{"formula": "Cu2S", "case": "(001) slab, about 8 Å thick", "xc": "DFT-HSE06", "ionization potential [eV]": 5.24}
{"formula": "ordered Sc0.5Ga0.5N", "sg": "P3m1", "case": "(11-20) surface, 8.4 Å film", "xc": "DFT (LDA)", "ionization potential [eV]": 4.68}
{"formula": "AlGaO3", "sg": "R3c", "case": "(11-20) surface, 9.8 Å film", "xc": "DFT-PBEsol", "ionization potential [eV]": 7.11}
{"formula": "TaBiTe4", "sg": "Pmn21", "case": "(100) surface, 7.8 Å film", "xc": "DFT-PBEsol", "ionization potential [eV]": 4.83}